At the r²SCAN level, the As–H complex (As_Si–H_i) in alpha-quartz silica (defect charge of 0) shows a mean Bader charge per atom for 2 O atoms lying 4.3 Å from the defect center of -1.62 e and a net atomic charge from Bader analysis for one O atom 4.4 Å from the center of the defect of -1.62 e.